- germanium monoarsenide in I4mm: r2SCAN resistivity times mean free path, ρλ (in the basal plane) 8.306 10⁻¹⁶ Ω m², resistivity times mean free path, ρλ (along c) 86.35 10⁻¹⁶ Ω m²
- TiPdPtAu in I-4m2: r2SCAN resistivity times mean free path, ρλ (in the basal plane) 18.78 10⁻¹⁶ Ω m², resistivity times mean free path, ρλ (along c) 11.47 10⁻¹⁶ Ω m²
- CuRh3 in P4/mmm: r2SCAN resistivity times mean free path, ρλ (in the basal plane) 5.507 10⁻¹⁶ Ω m², resistivity times mean free path, ρλ (along c) 8.209 10⁻¹⁶ Ω m²
- Y2PdTe in R-3m: GAM resistivity times mean free path, ρλ (in the basal plane) 24.93 10⁻¹⁶ Ω m², resistivity times mean free path, ρλ (along c) 20.21 10⁻¹⁶ Ω m²